compound	symmetry	system	functional	remark	result
Ti₂TaRu₆Al₃	P-3m1	-	r2SCAN+SOC	-	electronic DOS in a window of about ±0.4 eV centered on the Fermi energy 0.681 states/eV per atom
Ru₅PdGa₅Pb	P1	long dopant–dopant distance	r2SCAN	doubtful: the cell, or its vacuum, may be too small for this result	defect pairing energy (negative when pairing is favourable) -0.056 eV
aluminum tetraoxycarbide	Cmc2₁	point defect Ni_Al (site 2 of 3), 1/24 substitution	r2SCAN	-	M_tot per cell 3 μ_B; largest single-site spin moment (m_max) 1.845 μ_B
Mg₂Y₂Rh₄Sn₃Si	Cm	-	r2SCAN	-	electronic DOS in a window of about ±0.4 eV centered on the Fermi energy 0.450 states/eV per atom; ΔH_mix relative to MgYRh₂Sn₂ (P-3m1) and MgYRh₂Si₂ (P-3m1) 1.569 meV atom⁻¹